- Y₄Al₂O [I4/mmm], element: O: r2SCAN, harmonic lowest Γ-point optical phonon frequency (r2SCAN, negative if imaginary) 93 cm⁻¹, highest Γ-point phonon frequency without LO-TO splitting (r2SCAN) 443 cm⁻¹, DFT (r2SCAN) frequency of the lowest-lying period-doubling lattice mode (imaginary taken as negative) 38 cm⁻¹, frequency of the most unstable phonon mode from r2SCAN (negative, or 0 if all modes are stable) 0 cm⁻¹, phonon cutoff frequency from r2SCAN 480 cm⁻¹, centre of gravity of the r²SCAN vibrational density of states 183 cm⁻¹
- CaCd₄Te₅ [I-4m2]: r2SCAN+rVV10, harmonic lowest Γ-point optical phonon frequency (r2SCAN, negative if imaginary) 18 cm⁻¹, highest Γ-point phonon frequency without LO-TO splitting (r2SCAN) 230 cm⁻¹, DFT (r2SCAN) frequency of the lowest-lying period-doubling lattice mode (imaginary taken as negative) 4 cm⁻¹, phonon cutoff frequency from r2SCAN 243 cm⁻¹
- La₂Al₇ [P-3m1]: r2SCAN, harmonic lowest Γ-point optical phonon frequency (r2SCAN, negative if imaginary) 99 cm⁻¹, highest Γ-point phonon frequency without LO-TO splitting (r2SCAN) 329 cm⁻¹, DFT (r2SCAN) frequency of the lowest-lying period-doubling lattice mode (imaginary taken as negative) 75 cm⁻¹, frequency of the most unstable phonon mode from r2SCAN (negative, or 0 if all modes are stable) 0 cm⁻¹, phonon cutoff frequency from r2SCAN 340 cm⁻¹, centre of gravity of the r²SCAN vibrational density of states 196 cm⁻¹
- Ta₅N₆ [P6₃/mcm]: r2SCAN, harmonic lowest Γ-point optical phonon frequency (r2SCAN, negative if imaginary) 86 cm⁻¹, highest Γ-point phonon frequency without LO-TO splitting (r2SCAN) 682 cm⁻¹, DFT (r2SCAN) frequency of the lowest-lying period-doubling lattice mode (imaginary taken as negative) 53 cm⁻¹, frequency of the most unstable phonon mode from r2SCAN (negative, or 0 if all modes are stable) 0 cm⁻¹, phonon cutoff frequency from r2SCAN 682 cm⁻¹, centre of gravity of the r²SCAN vibrational density of states 377 cm⁻¹
- K₃BS₃ [P2₁/c]: r2SCAN, harmonic lowest Γ-point optical phonon frequency (r2SCAN, negative if imaginary) 29 cm⁻¹, highest Γ-point phonon frequency without LO-TO splitting (r2SCAN) 834 cm⁻¹, DFT (r2SCAN) frequency of the lowest-lying period-doubling lattice mode (imaginary taken as negative) 13 cm⁻¹, frequency of the most unstable phonon mode from r2SCAN (negative, or 0 if all modes are stable) 0 cm⁻¹, phonon cutoff frequency from r2SCAN 842 cm⁻¹, centre of gravity of the r²SCAN vibrational density of states 225 cm⁻¹
- Zn₃Hf₂O₇ [Cmc2₁]: r2SCAN, harmonic lowest Γ-point optical phonon frequency (r2SCAN, negative if imaginary) 24 cm⁻¹, highest Γ-point phonon frequency without LO-TO splitting (r2SCAN) 739 cm⁻¹, DFT (r2SCAN) frequency of the lowest-lying period-doubling lattice mode (imaginary taken as negative) 41 cm⁻¹, frequency of the most unstable phonon mode from r2SCAN (negative, or 0 if all modes are stable) 0 cm⁻¹, phonon cutoff frequency from r2SCAN 739 cm⁻¹, centre of gravity of the r²SCAN vibrational density of states 321 cm⁻¹
- stannite Cu₂HgSnSe₄: r2SCAN, harmonic lowest Γ-point optical phonon frequency (r2SCAN, negative if imaginary) 36 cm⁻¹, highest Γ-point phonon frequency without LO-TO splitting (r2SCAN) 229 cm⁻¹, DFT (r2SCAN) frequency of the lowest-lying period-doubling lattice mode (imaginary taken as negative) 28 cm⁻¹, frequency of the most unstable phonon mode from r2SCAN (negative, or 0 if all modes are stable) 0 cm⁻¹, phonon cutoff frequency from r2SCAN 234 cm⁻¹, centre of gravity of the r²SCAN vibrational density of states 127 cm⁻¹
- AuInTe₂ [Ibam]: r2SCAN+rVV10, harmonic lowest Γ-point optical phonon frequency (r2SCAN, negative if imaginary) 19 cm⁻¹, highest Γ-point phonon frequency without LO-TO splitting (r2SCAN) 194 cm⁻¹, DFT (r2SCAN) frequency of the lowest-lying period-doubling lattice mode (imaginary taken as negative) -15 cm⁻¹, frequency of the most unstable phonon mode from r2SCAN (negative, or 0 if all modes are stable) -15 cm⁻¹, phonon cutoff frequency from r2SCAN 196 cm⁻¹
- CaAl2O4 [Cmcm]: r2SCAN, harmonic lowest Γ-point optical phonon frequency (r2SCAN, negative if imaginary) 89 cm⁻¹, highest Γ-point phonon frequency without LO-TO splitting (r2SCAN) 781 cm⁻¹, DFT (r2SCAN) frequency of the lowest-lying period-doubling lattice mode (imaginary taken as negative) 59 cm⁻¹, frequency of the most unstable phonon mode from r2SCAN (negative, or 0 if all modes are stable) 0 cm⁻¹, phonon cutoff frequency from r2SCAN 853 cm⁻¹, centre of gravity of the r²SCAN vibrational density of states 429 cm⁻¹
- LuBi₃O₆ [R-3]: r2SCAN, harmonic lowest Γ-point optical phonon frequency (r2SCAN, negative if imaginary) 35 cm⁻¹, highest Γ-point phonon frequency without LO-TO splitting (r2SCAN) 656 cm⁻¹, DFT (r2SCAN) frequency of the lowest-lying period-doubling lattice mode (imaginary taken as negative) 29 cm⁻¹, frequency of the most unstable phonon mode from r2SCAN (negative, or 0 if all modes are stable) 0 cm⁻¹, phonon cutoff frequency from r2SCAN 656 cm⁻¹, centre of gravity of the r²SCAN vibrational density of states 262 cm⁻¹
- Na₃BaGe₃ [P6₃/m]: r2SCAN, harmonic lowest Γ-point optical phonon frequency (r2SCAN, negative if imaginary) 47 cm⁻¹, highest Γ-point phonon frequency without LO-TO splitting (r2SCAN) 227 cm⁻¹, DFT (r2SCAN) frequency of the lowest-lying period-doubling lattice mode (imaginary taken as negative) 18 cm⁻¹, frequency of the most unstable phonon mode from r2SCAN (negative, or 0 if all modes are stable) 0 cm⁻¹, phonon cutoff frequency from r2SCAN 227 cm⁻¹, centre of gravity of the r²SCAN vibrational density of states 124 cm⁻¹
- ZrCoBe [Pnma]: r2SCAN, harmonic lowest Γ-point optical phonon frequency (r2SCAN, negative if imaginary) 118 cm⁻¹, highest Γ-point phonon frequency without LO-TO splitting (r2SCAN) 504 cm⁻¹, DFT (r2SCAN) frequency of the lowest-lying period-doubling lattice mode (imaginary taken as negative) 69 cm⁻¹, frequency of the most unstable phonon mode from r2SCAN (negative, or 0 if all modes are stable) 0 cm⁻¹, phonon cutoff frequency from r2SCAN 507 cm⁻¹, centre of gravity of the r²SCAN vibrational density of states 265 cm⁻¹
- SrAu₄Zn₆ [P-6m2]: r2SCAN, harmonic lowest Γ-point optical phonon frequency (r2SCAN, negative if imaginary) 32 cm⁻¹, highest Γ-point phonon frequency without LO-TO splitting (r2SCAN) 176 cm⁻¹, DFT (r2SCAN) frequency of the lowest-lying period-doubling lattice mode (imaginary taken as negative) 26 cm⁻¹, frequency of the most unstable phonon mode from r2SCAN (negative, or 0 if all modes are stable) 0 cm⁻¹, phonon cutoff frequency from r2SCAN 195 cm⁻¹, centre of gravity of the r²SCAN vibrational density of states 110 cm⁻¹
- AlB2-type TaB₂ [P6/mmm]: r2SCAN, harmonic lowest Γ-point optical phonon frequency (r2SCAN, negative if imaginary) 410 cm⁻¹, highest Γ-point phonon frequency without LO-TO splitting (r2SCAN) 808 cm⁻¹, DFT (r2SCAN) frequency of the lowest-lying period-doubling lattice mode (imaginary taken as negative) 106 cm⁻¹, frequency of the most unstable phonon mode from r2SCAN (negative, or 0 if all modes are stable) 0 cm⁻¹, phonon cutoff frequency from r2SCAN 829 cm⁻¹, centre of gravity of the r²SCAN vibrational density of states 458 cm⁻¹
- WRh₂Zn [P4/mmm]: r2SCAN, harmonic lowest Γ-point optical phonon frequency (r2SCAN, negative if imaginary) 138 cm⁻¹, highest Γ-point phonon frequency without LO-TO splitting (r2SCAN) 229 cm⁻¹, DFT (r2SCAN) frequency of the lowest-lying period-doubling lattice mode (imaginary taken as negative) 63 cm⁻¹, frequency of the most unstable phonon mode from r2SCAN (negative, or 0 if all modes are stable) 0 cm⁻¹, phonon cutoff frequency from r2SCAN 256 cm⁻¹, centre of gravity of the r²SCAN vibrational density of states 167 cm⁻¹
- K3PaO4 [Cmmm]: r2SCAN, harmonic lowest Γ-point optical phonon frequency (r2SCAN, negative if imaginary) -35 cm⁻¹, highest Γ-point phonon frequency without LO-TO splitting (r2SCAN) 627 cm⁻¹, DFT (r2SCAN) frequency of the lowest-lying period-doubling lattice mode (imaginary taken as negative) -30 cm⁻¹, frequency of the most unstable phonon mode from r2SCAN (negative, or 0 if all modes are stable) -35 cm⁻¹, phonon cutoff frequency from r2SCAN 674 cm⁻¹
- Y₂Zn₁₅Ga₂ [R-3m]: r2SCAN, harmonic lowest Γ-point optical phonon frequency (r2SCAN, negative if imaginary) 69 cm⁻¹, highest Γ-point phonon frequency without LO-TO splitting (r2SCAN) 253 cm⁻¹, DFT (r2SCAN) frequency of the lowest-lying period-doubling lattice mode (imaginary taken as negative) 53 cm⁻¹, frequency of the most unstable phonon mode from r2SCAN (negative, or 0 if all modes are stable) 0 cm⁻¹, phonon cutoff frequency from r2SCAN 268 cm⁻¹, centre of gravity of the r²SCAN vibrational density of states 139 cm⁻¹
- NaNi4H8 [I-4m2]: r2SCAN, harmonic lowest Γ-point optical phonon frequency (r2SCAN, negative if imaginary) -355 cm⁻¹, highest Γ-point phonon frequency without LO-TO splitting (r2SCAN) 1883 cm⁻¹, DFT (r2SCAN) frequency of the lowest-lying period-doubling lattice mode (imaginary taken as negative) -276 cm⁻¹, frequency of the most unstable phonon mode from r2SCAN (negative, or 0 if all modes are stable) -355 cm⁻¹, phonon cutoff frequency from r2SCAN 1883 cm⁻¹
- Hg2Nb2O7 [Fd-3m]: r2SCAN, harmonic lowest Γ-point optical phonon frequency (r2SCAN, negative if imaginary) -108 cm⁻¹, highest Γ-point phonon frequency without LO-TO splitting (r2SCAN) 872 cm⁻¹, DFT (r2SCAN) frequency of the lowest-lying period-doubling lattice mode (imaginary taken as negative) -76 cm⁻¹, frequency of the most unstable phonon mode from r2SCAN (negative, or 0 if all modes are stable) -108 cm⁻¹, phonon cutoff frequency from r2SCAN 884 cm⁻¹
- HfTe₄ [P4/mcc]: r2SCAN, harmonic lowest Γ-point optical phonon frequency (r2SCAN, negative if imaginary) 59 cm⁻¹, highest Γ-point phonon frequency without LO-TO splitting (r2SCAN) 166 cm⁻¹, DFT (r2SCAN) frequency of the lowest-lying period-doubling lattice mode (imaginary taken as negative) 24 cm⁻¹, frequency of the most unstable phonon mode from r2SCAN (negative, or 0 if all modes are stable) 0 cm⁻¹, phonon cutoff frequency from r2SCAN 168 cm⁻¹, centre of gravity of the r²SCAN vibrational density of states 105 cm⁻¹
- chalcopyrite AgAlS₂: r2SCAN, harmonic lowest Γ-point optical phonon frequency (r2SCAN, negative if imaginary) 37 cm⁻¹, highest Γ-point phonon frequency without LO-TO splitting (r2SCAN) 441 cm⁻¹, DFT (r2SCAN) frequency of the lowest-lying period-doubling lattice mode (imaginary taken as negative) 35 cm⁻¹, frequency of the most unstable phonon mode from r2SCAN (negative, or 0 if all modes are stable) 0 cm⁻¹, phonon cutoff frequency from r2SCAN 492 cm⁻¹, centre of gravity of the r²SCAN vibrational density of states 230 cm⁻¹
- FeCo₆ [R-3]: r2SCAN, harmonic lowest Γ-point optical phonon frequency (r2SCAN, negative if imaginary) 171 cm⁻¹, highest Γ-point phonon frequency without LO-TO splitting (r2SCAN) 290 cm⁻¹, DFT (r2SCAN) frequency of the lowest-lying period-doubling lattice mode (imaginary taken as negative) 95 cm⁻¹, frequency of the most unstable phonon mode from r2SCAN (negative, or 0 if all modes are stable) 0 cm⁻¹, phonon cutoff frequency from r2SCAN 306 cm⁻¹, centre of gravity of the r²SCAN vibrational density of states 206 cm⁻¹
- GeI2 [R-3m]: r2SCAN+rVV10, harmonic lowest Γ-point optical phonon frequency (r2SCAN, negative if imaginary) 63 cm⁻¹, highest Γ-point phonon frequency without LO-TO splitting (r2SCAN) 176 cm⁻¹, DFT (r2SCAN) frequency of the lowest-lying period-doubling lattice mode (imaginary taken as negative) 17 cm⁻¹, frequency of the most unstable phonon mode from r2SCAN (negative, or 0 if all modes are stable) 0 cm⁻¹, phonon cutoff frequency from r2SCAN 188 cm⁻¹, centre of gravity of the r²SCAN vibrational density of states 81 cm⁻¹
- Hg₃BeS₄ [I-42m]: r2SCAN+rVV10, harmonic lowest Γ-point optical phonon frequency (r2SCAN, negative if imaginary) 25 cm⁻¹, highest Γ-point phonon frequency without LO-TO splitting (r2SCAN) 504 cm⁻¹, DFT (r2SCAN) frequency of the lowest-lying period-doubling lattice mode (imaginary taken as negative) 20 cm⁻¹, frequency of the most unstable phonon mode from r2SCAN (negative, or 0 if all modes are stable) 0 cm⁻¹, phonon cutoff frequency from r2SCAN 525 cm⁻¹, centre of gravity of the r²SCAN vibrational density of states 206 cm⁻¹